Computed values

Task: estimate the PBEsol on r²SCAN geometries result for a silicon interstitial defect (Si_i) in Ti2N (dititanium nitride) (P4_2/mnm, no. 136) (remark: not checked against measurements; a lower, disordered structure isn't counted; it pushes an atom of N off its site).
Answer: solution energy (against bulk Si) 2.94 eV

Q: What does DFT-r2SCAN give for off-center O on Ru's site in Ru (ruthenium) (P6_3/mmc, no. 194) (remark: not checked against measurements)?
A: The formation energy relative to that of O's most stable site is 0.71 eV.

Q: What does r²SCAN-D4//PBE0-D3(BJ) give for the gas-phase reaction AlMe3 → AlMe2 + Me (remark: not checked against measurements)?
A: The bond dissociation enthalpy at 298 K is 319.8 kJ/mol.

Task: estimate the DFT-HSE06 result for interstitial Ti in β-Si3N4 (P63/m) (net spin 2 μB at charge 0 and 1 μB at charge -1, in a metastable form at charge 0) (remark: one charge is never the lowest (negative U); such energies were too low in their lab check).
Answer: vertical emission energy if radiative (electron capture at charge 0) 1.30 eV, vertical photoionization energy (electron release from charge -1) 3.15 eV, vertical emission energy if radiative (hole capture at charge -1) 2.61 eV and vertical photoionization energy (hole release from charge 0) 4.46 eV

Task: estimate the PBE0-D3(BJ) result for the gas-phase reaction RhHBr2 → RhBr + HBr (remark: not checked against measurements; the saddle lies below the separated products; the functionals disagree widely; a ground state's spin is unsure; the products need a change of spin).
Answer: activation enthalpy at 298 K (one step) 92.5 kJ/mol and activation entropy at 298 K and 1 bar (one step) 0 J/(mol K)

Q: What does transition-state theory on RPBE//r²SCAN+rVV10 give for the ligand transfer O* + SOCl2 → O-SOCl* + Cl*, which hands Cl to a top Y atom (originally bonded to 5 O) on Y2O3 (bixbyite), (111) surface, no adsorbates (1.94 nm^2 surface supercell) (remark: not checked against measurements; a lower path may exist)?
A: The log10 of the rate of crossing the barrier in s⁻¹ (from the gas at 1 Torr, per free site, 350 °C) is -1.9, the log10 of the rate constant of crossing the barrier in s⁻¹ (from the adsorbed state, 150 °C) is 5.6, the log10 of the rate constant of crossing the barrier in s⁻¹ (from the adsorbed state, 250 °C) is 6.9 and the log10 of the rate constant of crossing the barrier in s⁻¹ (from the adsorbed state, 350 °C) is 7.7.

Q: What does HSE06 band edges on the r²SCAN+rVV10 line-up give for the Ir(001)/P4mm-KNbO3(001)/Ir(001) junction in short circuit (17 cation planes thick, ending in KO, fcc Ir strained to fit the film, abrupt single-domain model) (remark: this method missed its lab check; carriers spilled into the film in r2SCAN+rVV10, so barriers and fields reflect a pinned band edge, not the interface)?
A: The electron barrier (interface that the polarization points away from) is 0.76 eV, the electron barrier (interface that the polarization points toward) is 0.20 eV, the hole barrier (interface that the polarization points away from) is 2.15 eV and the hole barrier (interface that the polarization points toward) is 2.71 eV.

Task: estimate the rev-vdW-DF2 result for CH4 on Ni(111) (remark: this method missed its lab check on binding energies).
Answer: harmonic free energy of adsorption at 10 Pa (200 °C) 0.67 eV, harmonic free energy of adsorption at 10 Pa (300 °C) 0.82 eV and harmonic free energy of adsorption at 10 Pa (400 °C) 0.97 eV

Task: estimate the transition-state theory on optB88-vdW//r²SCAN+rVV10 result for the reaction O-H* + HfCp(NMe2)3 → O-Hf(C5H5)(NMe2)2* + HNMe2 (HfCp(NMe2)3 = (cyclopentadienyl)tris(dimethylamido)hafnium) at a full inhibitor layer of methanesulfonic acid (bound by MeSO3H + OH* → CH3SO3* + H2O; 3.4 per nm²), less one molecule per cell, on amorphous SiO2 with 4.1 OH per nm² (1.45 nm² cell, gas at 10 Pa) (remark: not checked against measurements; a spectator ligand has slipped on or left its metal; an unconfirmed saddle; one patch of a glass that a learned potential made; the slab has a lower form; with estimated vibrations).
Answer: log10 of the net rate per site in s⁻¹, ignoring competing reactions (150 °C) -0.5, log10 of the net rate per site in s⁻¹, ignoring competing reactions (250 °C) -1.5 and log10 of the net rate per site in s⁻¹, ignoring competing reactions (350 °C) -2.2

Task: estimate the r²SCAN+rVV10 result for the reaction WCl5 → WCl5* (between the inhibitors) at a full inhibitor layer of bis(dimethylamino)dimethylsilane (bound by SiMe2(NMe2)2 → SiC4H12N* + C2H6N*; 1.3 per nm²) on bare W(110) (1.48 nm² cell) (remark: not checked against measurements; the adsorbed precursor is ionized, so this holds only at about one per cell; the top may be a constrained point on the way into the layer).
Answer: activation barrier (from the adsorbed state) 0.03 eV

Q: What does rev-vdW-DF2 give for Pt(CH3)2(CO)2* decomposition to Pt(CH3)(CO)2* + CH3* on an Si-terminated PtSi(011) slab with axes labelled so that b < a < c (remark: this method puts whole depositions too far uphill)?
A: The reaction energy (each species adsorbed separately) is -1.43 eV.

Task: estimate the r²SCAN+rVV10 result for an unsupported (-101) nanosheet comprising 6 cationic layers of m-HfO2 (P21/c) (clean surface) (remark: not checked against measurements).
Answer: effective coordination number in cation layer 1 (counted from the surface, mean of both faces) 4.8, effective coordination number in cation layer 2 (counted from the surface, mean of both faces) 6.8 and effective coordination number in cation layer 3 (counted from the surface, mean of both faces) 7.05

Task: estimate the ωB97M-V//ωB97X-D3(BJ) result for the dissociation of gaseous HfCl2(OH)2 into HfCl2(OH) and OH (remark: not checked against measurements).
Answer: bond dissociation energy at 0 K 5.75 eV

Q: What does LC-ωPBE-D3(BJ)/SMD//B3LYP-D4 give for the aqueous cleavage of the Si-O bond of Si(SiH3)3-OH (a cluster model of silicon) by HF (3 further explicit waters, etchant at 1 mol/L, associative path) (remark: this method missed its lab check)?
A: The Gibbs energy of the reactant complex relative to the separated reactants (25 °C) is 18.4 kJ/mol, the Gibbs energy of the first transition state relative to the separated reactants (Si-F forms and 2 H transfers, 25 °C) is 70.9 kJ/mol, the Gibbs energy of the intermediate relative to the separated reactants (adduct, 25 °C) is 67.9 kJ/mol and the Gibbs energy of the product complex relative to the separated reactants (25 °C) is 12.0 kJ/mol.

Task: estimate the ωB97M-V//ωB97X-D3(BJ) result for gaseous Ti(NH3) (name: amminetitanium).
Answer: change in the cation's energy on relaxing from the neutral's geometry -0.03 eV

Task: estimate the r²SCAN+rVV10 result for a neutral Si atom on Ge's site in biaxially strained (−3.0%) clean Ge(001)-(2×1) (periodic surface cell, 1.20 nm²).
Answer: mean length of the Si atom's bonds to the host (in the sixth atomic layer) 2.38 Å and mean length of the Si atom's bonds to the host (in the ninth atomic layer) 2.38 Å